Simulation summary

Formula & Symmetry & Case & Functional & Result \\
\hline
ZrHf3Se8 & R-3m & - & HSE06 & computed band gap Eg 1.00 eV \\
tetragonal BaMg2Au2 & I4/mmm & [001] axis strained uniaxially by +0.75% & LDA & V/N 23.7 Å^3/atom \\